| Formula | Symmetry | System | Functional | Volume [Å³ per atom] |
|---|---|---|---|---|
| monoclinic Y$_6$Zn$_4$AlGa | C2/m, #12 | - | BEEF-vdW | 23.1 |
| monoclinic Ga$_2$Al$_2$Bi$_3$Sb | C2, #5 | - | PET-MAD-S 1.6 (machine-learned potential) | 31.5 |
| tetragonal Sc$_2$Ag$_3$ | I4/mmm, #139 | - | r2SCAN | 19.1 |
| LaLuO3 | P3m1 | at 6 GPa | PBEsol | 13.7 |
| monoclinic K$_2$MgZrS$_4$ | P2/m, #10 | - | Hartree-Fock | 24.9 |
| InBiO4 | Cmmm | - | PBEsol | 13.4 |
| TaPt2Se4STe | Cm | - | HSE06+D3(BJ) | 20.6 |
| cubic KSrP | F-43m, #216 | - | rSCAN | 33.8 |